Calculated properties

CaAgPO4 (Cmcm)
functional: DFT-r2SCAN
net magnetic moment: 0.00 μB per atom

Na$_4$GaVN$_4$ (No. 5)
functional: DFT-r2SCAN
net magnetic moment: 0.00 μB per atom

BaLa$_4$Si$_3$ (No. 140)
functional: DFT-r2SCAN
net magnetic moment: 0.00 μB per atom

CsNbOF$_4$ (No. 5)
functional: rev-vdW-DF2
net magnetic moment: 0.00 μB per atom

Sb$_2$Se$_2$S (No. 166)
functional: HSE06+D3
net magnetic moment: 0.00 μB per atom

stannite Cu$_2$CdGeSe$_4$ (No. 121)
functional: DFT-HSE06
net magnetic moment: 0.00 μB per atom

VRu$_2$Os$_3$ (No. 189)
functional: DFT-r2SCAN
net magnetic moment: 0.00 μB per atom

Ni$_3$CuAl$_6$ (No. 156)
functional: DFT-r2SCAN
net magnetic moment: 0.00 μB per atom

RbSrAuTe (No. 123)
functional: DFT-r2SCAN
net magnetic moment: 0.00 μB per atom

IrGaGe (No. 166)
functional: DFT-PBEsol
net magnetic moment: 0.00 μB per atom

Mg$_3$V$_9$O$_{16}$ (No. 115)
functional: DFT-r2SCAN
remark: the magnetic order is undecided
net magnetic moment: 0.04 μB per atom

Rb$_2$ScAl$_9$C$_2$Se$_{12}$ (No. 115)
functional: DFT-r2SCAN
net magnetic moment: 0.00 μB per atom

BeCN$_2$ (No. 57)
functional: DFT-r2SCAN
net magnetic moment: 0.00 μB per atom

Rb$_2$Y$_3$BO$_4$N$_2$ (No. 166)
functional: r2SCAN0
net magnetic moment: 0.00 μB per atom

NdVO$_4$ (No. 14)
functional: DFT-r2SCAN
remark: 4f moments left out
net magnetic moment: 0.00 μB per atom

Ca$_2$NdCd$_2$ (No. 127)
functional: DFT-r2SCAN
remark: 4f moments left out; the magnetic order is undecided
net magnetic moment: 0.08 μB per atom